Computed values

1. intermediate in the gas-phase oxidative addition of N2H4 to RuCl4 to give Ru(NH2)2Cl4, singlet, with both the old and the new bonds: ωB97X-D3(BJ) (remark: spin-contaminated) net Hirshfeld charge on the first reactant moiety -0.55 e